r2SCAN+D3(BJ) gives Ti2NbSnS8 (P2/m) a ρ of 3.858 g cm⁻³, a mean nearest-neighbour (NN) spacing of 2.444 angstrom, a cell parameter a of 5.769 angstrom, a lattice parameter b of 3.459 angstrom, a c lattice constant of 12.16 angstrom and a lattice parameter β (conventional cell) of 90.11 degrees. r²SCAN predicts that Li4Zn5 (I4/mmm) has a ρ of 4.609 g cm⁻³, a mean nearest-neighbour (NN) spacing of 2.586 angstrom, a cell parameter a of 7.888 angstrom, a c lattice constant of 4.108 angstrom and a ⟨d⟩ from the Li site to its 12 NNs of 2.729 angstrom. r²SCAN gives PbTiSe3 (Amm2) a ρ of 5.980 g cm⁻³, a mean nearest-neighbour (NN) spacing of 2.484 angstrom, a cell parameter a of 4.871 angstrom, a lattice parameter b of 7.144 angstrom, a c lattice constant of 7.851 angstrom and a ⟨d⟩ from the Ti site to its 6 NNs of 2.624 angstrom. GGA-PBEsol predicts that YIn3C3 (P63/mmc) has a ρ of 6.963 g cm⁻³, a mean nearest-neighbour (NN) spacing of 2.304 angstrom, a cell parameter a of 3.703 angstrom, a c lattice constant of 18.85 angstrom and a ⟨d⟩ from the Y site to its 6 NNs of 2.576 angstrom. GGA-PBEsol predicts that HfW2N3 (P21/m) has a ρ of 15.61 g cm⁻³, a mean nearest-neighbour (NN) spacing of 2.123 angstrom, a cell parameter a of 5.418 angstrom, a lattice parameter b of 2.995 angstrom, a c lattice constant of 7.721 angstrom and a lattice parameter β (conventional cell) of 92.94 degrees. r²SCAN predicts that SrTi2O4 (Cmcm) has a ρ of 5.137 g cm⁻³, a mean nearest-neighbour (NN) spacing of 2.075 angstrom, a cell parameter a of 3.194 angstrom, a lattice parameter b of 9.800 angstrom, a c lattice constant of 10.22 angstrom and a ⟨d⟩ from the Sr site to its 6 NNs of 2.492 angstrom. r²SCAN gives Zr5VC6 (C2/m) a ρ of 6.468 g cm⁻³, a mean nearest-neighbour (NN) spacing of 2.269 angstrom, a cell parameter a of 5.668 angstrom, a c lattice constant of 5.668 angstrom, a lattice parameter β (conventional cell) of 109.5 degrees and a ⟨d⟩ from the Zr site to its 6 NNs of 2.330 angstrom. GGA-PBEsol gives CoPd4Ni2Fe (P4mm) a ρ of 10.68 g cm⁻³, a mean nearest-neighbour (NN) spacing of 2.600 angstrom, a cell parameter a of 2.654 angstrom, a c lattice constant of 14.52 angstrom and a ⟨d⟩ from the Fe site to its 12 NNs of 2.641 angstrom. r2SCAN+D3(BJ) gives C6H8S4 (P1) (at 4 GPa) a ρ of 1.810 g cm⁻³, a mean nearest-neighbour (NN) spacing of 1.233 angstrom and an average first-shell bond length around the S site of 1.578 angstrom. GGA-PBEsol gives cubic BaPbO3 (Pm-3m) a ρ of 8.287 g cm⁻³, a mean nearest-neighbour (NN) spacing of 2.320 angstrom, a cell parameter a of 4.285 angstrom and a ⟨d⟩ from the Pb site to its 6 NNs of 2.142 angstrom. As measured, BaPbO3 (Pm-3m) has a density of 8.3 g/cm³ (perovskite) and a = 4.273 Å (cubic perovskite). GGA-PBEsol predicts that selenium (Se) (Pm-3m) has a ρ of 6.065 g cm⁻³, a mean nearest-neighbour (NN) spacing of 2.786 angstrom, a cell parameter a of 2.786 angstrom and a ⟨d⟩ from the Se site to its 6 NNs of 2.786 angstrom. Measurements on Se (grey, P3121) find a density of 4.8 g/cm³ (298 K). r²SCAN predicts that Ta3Co4Ge4 (Immm) has a ρ of 11.82 g cm⁻³, a mean nearest-neighbour (NN) spacing of 2.409 angstrom, a cell parameter a of 3.750 angstrom, a lattice parameter b of 6.463 angstrom, a c lattice constant of 12.39 angstrom and an average first-shell bond length around the Ta site of 2.740 angstrom. r2SCAN+D3(BJ) gives LiC2N3 (Cmcm) a ρ of 1.845 g cm⁻³, a mean nearest-neighbour (NN) spacing of 1.358 angstrom, a cell parameter a of 3.403 angstrom, a lattice parameter b of 5.543 angstrom, a c lattice constant of 13.93 angstrom and a ⟨d⟩ from the Li site to its 2 NNs of 2.174 angstrom. GGA-PBEsol gives FeAl5 (P-62m) (spins alternating (10-10) planes) a ρ of 3.726 g cm⁻³ and a mean nearest-neighbour (NN) spacing of 2.637 angstrom. r²SCAN predicts that Pb4N2HCl (R-3m) has a ρ of 9.216 g cm⁻³, a mean nearest-neighbour (NN) spacing of 2.648 angstrom, a cell parameter a of 3.726 angstrom, a c lattice constant of 40.16 angstrom and an average first-shell bond length around the Pb site of 2.600 angstrom. r²SCAN predicts that Ta3Co4Al (P4/mmm) has a ρ of 12.62 g cm⁻³, a mean nearest-neighbour (NN) spacing of 2.551 angstrom, a cell parameter a of 3.962 angstrom, a c lattice constant of 6.754 angstrom and a ⟨d⟩ from the Ta site to its 8 NNs of 2.643 angstrom. r2SCAN+rVV10 predicts that IrC4N2H4Br2 (Cmmm) has a ρ of 4.517 g cm⁻³, a mean nearest-neighbour (NN) spacing of 1.422 angstrom, a cell parameter a of 6.896 angstrom, a lattice parameter b of 12.40 angstrom and a ⟨d⟩ from the Ir site to its 2 NNs of 2.031 angstrom. HSE06+D3 predicts that calcium selenide (CaSe) (R-3m) has a ρ of 2.567 g cm⁻³, a mean nearest-neighbour (NN) spacing of 2.819 angstrom, a cell parameter a of 4.865 angstrom, a c lattice constant of 22.54 angstrom and a ⟨d⟩ from the Ca site to its 4 NNs of 2.844 angstrom. As measured, CaSe (Fm-3m) has a density of 3.8 g/cm³. r2SCAN+D3(BJ) gives C6H22F4N2Sn (P-1) a ρ of 1.778 g cm⁻³, a mean nearest-neighbour (NN) spacing of 1.171 angstrom, a cell parameter a of 6.245 angstrom, a c lattice constant of 8.591 angstrom and an average first-shell bond length around the F site of 1.630 angstrom. r²SCAN predicts that Ti3PtB4 (Pmmm) has a ρ of 7.703 g cm⁻³, a mean nearest-neighbour (NN) spacing of 2.048 angstrom, a cell parameter a of 3.031 angstrom, a lattice parameter b of 3.316 angstrom, a c lattice constant of 8.190 angstrom and an average first-shell bond length around the Ti site of 2.379 angstrom. r²SCAN predicts that TlPtSbO6 (P312) has a ρ of 9.044 g cm⁻³, a mean nearest-neighbour (NN) spacing of 2.031 angstrom, a cell parameter a of 5.266 angstrom, a c lattice constant of 4.719 angstrom and a ⟨d⟩ from the Sb site to its 6 NNs of 1.996 angstrom. r2SCAN+D3(BJ) predicts that Mg2Al2Te5 (P-3m1) has a ρ of 4.604 g cm⁻³, a mean nearest-neighbour (NN) spacing of 2.684 angstrom, a cell parameter a of 4.204 angstrom, a c lattice constant of 17.45 angstrom and a ⟨d⟩ from the Mg site to its 6 NNs of 2.919 angstrom. HSE06+D3 predicts that C4H5I3O3 (P-1) (external pressure of 6 GPa) has a ρ of 4.306 g cm⁻³, a mean nearest-neighbour (NN) spacing of 1.341 angstrom and an average first-shell bond length around the I site of 2.130 angstrom. r²SCAN gives LiMnZrS4 (Imma) a ρ of 3.319 g cm⁻³, a mean nearest-neighbour (NN) spacing of 2.425 angstrom, a cell parameter a of 7.391 angstrom, a lattice parameter b of 7.527 angstrom, a c lattice constant of 10.12 angstrom and a ⟨d⟩ from the Li site to its 4 NNs of 2.403 angstrom. r²SCAN predicts that PtGa2SnO6 (R3) has a ρ of 8.143 g cm⁻³, a mean nearest-neighbour (NN) spacing of 1.973 angstrom, a cell parameter a of 5.262 angstrom, a c lattice constant of 14.01 angstrom and a ⟨d⟩ from the Ga site to its 6 NNs of 2.055 angstrom. r²SCAN gives Ba4Mg3Li (P4/mmm) a ρ of 3.067 g cm⁻³, a mean nearest-neighbour (NN) spacing of 3.799 angstrom, a cell parameter a of 4.409 angstrom, a c lattice constant of 17.52 angstrom and a ⟨d⟩ from the Li site to its 8 NNs of 3.861 angstrom. r²SCAN predicts that Ba4Li8SnBiAs6 (I-42m) has a ρ of 4.988 g cm⁻³, a mean nearest-neighbour (NN) spacing of 2.783 angstrom, a cell parameter a of 6.357 angstrom and an average first-shell bond length around the Li site of 2.726 angstrom. r²SCAN gives TiO (F-43m) a ρ of 4.302 g cm⁻³, a mean nearest-neighbour (NN) spacing of 2.001 angstrom, a cell parameter a of 4.620 angstrom and a shortest distance between titanium and a neighbouring atom of 2.001 angstrom. In the lab, TiO (phase not stated) shows a density of 4.93 g/cm³. r²SCAN gives CaPb2Nb3O9 (P-3m1) a ρ of 7.372 g cm⁻³, a mean nearest-neighbour (NN) spacing of 2.177 angstrom, a cell parameter a of 5.729 angstrom, a c lattice constant of 6.951 angstrom and a ⟨d⟩ from the Pb site to its 12 NNs of 2.868 angstrom. r²SCAN predicts that Cu4AgAl5 (P4/mmm) (+2.4% strain applied along the [110] axis) has a ρ of 6.028 g cm⁻³ and a mean nearest-neighbour (NN) spacing of 2.592 angstrom. r2SCAN+D3(BJ) gives W3ZrS8 (P-6m2) a ρ of 6.579 g cm⁻³, a mean nearest-neighbour (NN) spacing of 2.444 angstrom, a cell parameter a of 3.257 angstrom, a c lattice constant of 24.70 angstrom and a ⟨d⟩ from the Zr site to its 6 NNs of 2.502 angstrom. HSE predicts that Cs3K3Bi2 (P3m1) has a ρ of 3.716 g cm⁻³, a mean nearest-neighbour (NN) spacing of 3.794 angstrom, a cell parameter a of 6.347 angstrom, a c lattice constant of 11.96 angstrom and an average first-shell bond length around the K site of 4.037 angstrom.